ordered K0.5Li0.5BeP (C2/m); DFT-PBEsol; Γ-point frequency of the computational cell's topmost phonon branch: 648.2 cm^-1
intermetallic Ba2CuZnSn2 (P-6m2); hybrid DFT (HSE06); calculated electronic band gap: 0.00 eV
manganese platinum oxide (MnPtO4) (P-1); rVV10 (remark: doubtful); CBM effective mass: 1.36 mₑ
strontium indium aluminum germanide (SrInAlGe2) (P3m1); WC; ΔHf: -0.35 eV/atom
Cs2CaH2F2 (I4/mmm), at a pressure of 1 GPa; BEEF-vdW; atomic volume: 23.2 Å^3/atom
intermetallic Nb5In (P4/mmm), +3.6% equibiaxial strain in (001); DFT (r2SCAN); unit cell dimension a: 3.539 angstrom; lattice parameter c: 9.249 angstrom; density: 8.303 g/cm3; mean NN distance: 2.913 angstrom; shortest In–neighbor distance in the first coordination shell: 2.978 angstrom; distance from In to its farthest first-shell neighbor: 3.539 angstrom
KBeBr3 (Cmc21); DFT (r2SCAN); calculated electronic band gap: 4.95 eV
Na2CsNbO4 (I-42m); PET-OMAD-S (machine-learned potential); frequency of the lowest Γ-point optical mode (negative values denote imaginary frequencies): 92.04 cm^-1
Ca2GeSe4 (Ama2); hybrid DFT (HSE06); calculated electronic band gap: 2.60 eV
La2NSeF (C2/m); hybrid DFT (HSE06); calculated electronic band gap: 3.02 eV
Nb2Ni4Al3Ge3 (I4/mmm); DFT-PBEsol; atomic volume: 13.3 Å^3/atom
intermetallic CaRh3Ga2 (P6/mmm); DFT (r2SCAN); density: 7.904 g/cm3; mean NN distance: 2.610 angstrom; unit cell dimension a: 5.605 angstrom; lattice parameter c: 3.770 angstrom; average Ca-site bond length (20 nearest neighbors): 3.374 angstrom